When Sb(0001) bonded to La2SiO5(100) (X1 oxyorthosilicate structure) is calculated with r2SCAN+rVV10 (remark: this method failed a lab check: a work of adhesion's change between two substrates), the W_sep is 0.40 J m⁻² and the work of adhesion W_ad (at most 2γ_metal) is 0.40 J m⁻².
When In substituting for Si at the Si(110)/SiO2 interface (abrupt model) (2D concentration of 1.59×10¹⁴ atoms per cm²) is calculated with r2SCAN meta-GGA (remark: energies inside the insulator are largely the cost of charging the slab; an idealized interface; this method failed its lab check), the E_rel of an interstitial in the SiO2 interior vs. the main interface site is 1.03 eV.
We ran r2SCAN with HSE06 band edges on crystalline MoNbN2 on amorphous Al2O3 with 4.5 O/nm² between them (remark: a learned potential made the glass; doubtful) and found that its Schottky barrier Φ_p is 2.944 eV.
We ran HSE06 hybrid DFT on substitutional Ge on the Ga site at the Pd(001)/GaAs(001) interface (2D concentration of 1.56×10¹⁴ atoms per cm²) (remark: an idealized interface; the same calculation in r2SCAN failed its lab check on Si and Ge) and found that its relative energy (Ga site in bulk-like GaAs vs. main interface site) is 1.37 eV, its energy difference (Ga site in the 3rd atomic plane of GaAs minus main interface site) is 0.53 eV and its E(Ga site, 1st atomic layer of GaAs) − E(main interface site) is 0.00 eV.
We ran r2SCAN+rVV10 with HSE06 band edges on I-42m Cu2HgGeS4(110) on Fm-3m MgO(100) and found that its valence-band offset (film minus the substrate) is 1.09 eV and its conduction-band offset (film minus the substrate) is -4.52 eV.
We ran r2SCAN+rVV10 on HfIr3(110) [Pm-3m] deposited on CaP(10-10) [P-62m] and found that its d_min (film–substrate) is 2.30 Å and its interface dipole is 1.86 eV.
We ran r2SCAN meta-GGA on a film of crystalline Ta3VN4 on ZrO2, interfacial oxygen 4.5 nm⁻² (remark: a learned potential made the glass; this method failed its lab check) and found that its effective work function of the metal on the dielectric is 4.516 eV.
We ran r2SCAN+rVV10 on SnWO4(010) [Pnna] deposited on LaGaO3(110) [Pnma] and found that its W_sep is 1.04 J m⁻², its d_min (film–substrate) is 2.25 Å and its interface dipole is 0.22 eV.
When Ta(110) on Sr2TiO4(001) (K2NiF4 structure) is calculated with r2SCAN+rVV10 (remark: this method failed a lab check: a work of adhesion's change between two substrates), the W_sep is 1.55 J m⁻², the work of adhesion W_ad (at most 2γ_metal) is 1.55 J m⁻² and the θ_c is 117 deg.
When AuSn4(010) [Ccce] deposited on PdTe(10-11) [P63/mmc] is calculated with r2SCAN+rVV10, the W_sep is 1.27 J m⁻², the d_min (film–substrate) is 2.70 Å and the contact potential difference is -0.76 eV.
We ran r2SCAN+rVV10 on VP(10-10) [P63/mmc] deposited on ErAs(100) [Fm-3m] and found that its W_sep is 1.04 J m⁻², its d_min (film–substrate) is 2.33 Å and its contact potential difference is 0.74 eV.
We ran r2SCAN+rVV10 on Fe(110) on HfO2(−111) (baddeleyite structure) (remark: this method failed a lab check: a work of adhesion's change between two substrates) and found that its W_sep is 1.69 J m⁻², its work of adhesion W_ad (at most 2γ_metal) is 1.69 J m⁻² and its θ_c is 114 deg.
When a NbO contact to AlN(10-10) is calculated with r2SCAN meta-GGA, the areal energy density of the interface is -1.58 J m⁻².
When Ga(111) [Cmce] on CaMg2N2(0001) [P-3m1] is calculated with r2SCAN+rVV10 with HSE06 band edges (remark: this method failed a lab check: a barrier's change between two metals on one substrate), the Schottky barrier Φ_n is 1.90 eV and the Schottky barrier Φ_p is 1.40 eV.
When Fm-3m TaC(100) on P-6m2 WC(10-10) is calculated with r2SCAN+rVV10, the W_sep is 2.76 J m⁻², the d_min (film–substrate) is 1.54 Å and the contact potential difference is -1.72 eV.
When ScS(100) [Fm-3m] deposited on SrO2(001) [I4/mmm] is calculated with r2SCAN+rVV10, the d_min (film–substrate) is 2.00 Å and the interface dipole is 0.52 eV.
We ran r2SCAN+rVV10 with HSE06 band edges on ZnS(110) [F-43m] on an AlP(110) [F-43m] substrate and found that its valence-band offset (film minus the substrate) is -0.64 eV and its conduction-band offset (film minus the substrate) is 0.50 eV.
We ran a dielectric-dependent hybrid with spin–orbit coupling on the interface of PbSnO3 with KNbO3 on a (001) PbSnO3 substrate (remark: this method failed a lab check: barrier for electrons) and found that its conduction-band offset (second layer minus the first layer) is -0.576 eV.
We ran r2SCAN with HSE06 band edges on Pt7Cu on GaN(10-10) (remark: this method failed its lab check) and found that its Schottky barrier Φ_n is 1.56 eV and its Schottky barrier Φ_p is 1.59 eV.
When Mo(110) [Im-3m] on Gd2O3(110) [Ia-3] is calculated with r2SCAN+rVV10 with HSE06 band edges (remark: this method failed a lab check: a barrier's change between two metals on one substrate; 4f levels left out), the Schottky barrier Φ_n is 1.46 eV and the Schottky barrier Φ_p is 3.93 eV.
We ran r2SCAN+rVV10 with HSE06 band edges on 1L-Sb2Te3 in contact with Sb(0001) (remark: this method failed a lab check: a barrier's change between two contacts, against spectra) and found that its Schottky barrier Φ_n is -0.24 eV and its Schottky barrier Φ_p is 0.974 eV.
When a RhSn contact to SiGe(110) is calculated with r2SCAN meta-GGA, the areal energy density of the interface is 0.12 J m⁻².
We ran r2SCAN meta-GGA on a VNi3 contact to diamond(111) and found that its areal energy density of the interface is 3.30 J m⁻².
When 1L-h-BN in contact with Sn(100) is calculated with r2SCAN+rVV10 with HSE06 band edges, the Schottky barrier Φ_n is 2.775 eV and the Schottky barrier Φ_p is 2.845 eV.
We ran r2SCAN with HSE06 band edges on a film of NbOs on ZrO2 (remark: a learned potential made the glass; doubtful) and found that its Schottky barrier Φ_p is 3.73 eV.
When I4/mmm Mn3Ga(001) on R-3 MnTiO3(01-12) is calculated with r2SCAN+rVV10 with HSE06 band edges (remark: this method failed a lab check: a barrier's change between two metals on one substrate), the Schottky barrier Φ_n is 1.15 eV and the Schottky barrier Φ_p is 2.21 eV.
When Ge(110) [Fd-3m] on an AlInP2(100) [P-4m2] [zincblende (110)] substrate, fit 3 is calculated with r2SCAN+rVV10 with HSE06 band edges (remark: this method missed its lab check), the valence-band offset (film minus the substrate) is 1.31 eV and the conduction-band offset (film minus the substrate) is -0.21 eV.
We ran r2SCAN+rVV10 on HfO2(010) [Pbca] deposited on MoO2(100) [P42/mnm], which rearranged (remark: this method missed its lab check) and found that its film's out-of-plane static permittivity is 22.6.
We ran r2SCAN with HSE06 band edges on CuS on Si(110) (remark: this method failed its lab check) and found that its Schottky barrier Φ_n is 0.53 eV and its Schottky barrier Φ_p is 0.59 eV.
We ran r2SCAN+rVV10 with HSE06 band edges on PtIn2(110) [Fm-3m] on YPtSb(110) [F-43m] (remark: this method failed a lab check: a barrier's change between two metals on one substrate) and found that its Schottky barrier Φ_n is 0.71 eV and its Schottky barrier Φ_p is -0.06 eV.
When amorphous Hf0.7Si0.3O2 on 4H-SiC is calculated with r2SCAN meta-GGA (remark: a learned potential made the glass), the density of the insulating layer is 6.655 g/cm^3 and the high-frequency dielectric constant of the insulator is 3.374.
We ran r2SCAN+rVV10 with HSE06 band edges on Mo2C(010) [Pbcn] on LiAlSi(110) [F-43m] (remark: this method failed a lab check: a barrier's change between two metals on one substrate) and found that its Schottky barrier Φ_n is 0.11 eV and its Schottky barrier Φ_p is 0.36 eV.